Calculated properties

Compound  Space group  Theory  Result
BaPdZn3  Pm-3m  r2SCAN meta-GGA  plasma energy ħω_p 3.02 eV; rms electron group velocity at EF 4.83 ×10⁵ m/s; ρλ 29.6 ×10⁻¹⁶ Ω m²
Ca₈PdPt₅  I4̄  r2SCAN meta-GGA  palladium 4d occupation number per atom 9.8; centre of gravity of the occupied Pd 4d states with respect to the Fermi energy -2.68 eV; platinum 5d occupation number per atom 9.6; centre of gravity of the occupied Pt 5d states with respect to the Fermi energy -2.77 eV
KNaFeCl₄  P2₁  r2SCAN+U+rVV10 shifted to the HSE06 gap  589 nm refractive index for polarization 3° off the c-axis 1.67; refractive index nb at 589 nm 1.68; refractive index at 589 nm nearly normal to the bc plane 1.69
BaMg₆Al₃  P2₁/c  r2SCAN meta-GGA  mean Bader basin volume V_Bader of Ba 29.2 Å3; mean Bader basin volume V_Bader of Mg 13.9 Å3; mean Bader basin volume V_Bader of Al 42.6 Å3